Q: What does r2SCAN meta-GGA give for Re replacing Zn (Re_Zn) in cubic ordered Mg₀.₁₂₅Zn₀.₈₇₅Se (F4̄3m, no. 216) (chemically ordered alloy, 4b site, 4 Se neighbors, mean bond length 2.47 Å)?
A: The nearest-neighbor Re-Se distance (charge state 0) is 2.57 angstrom and the Re off-site displacement, q = 0 is 0.01 angstrom.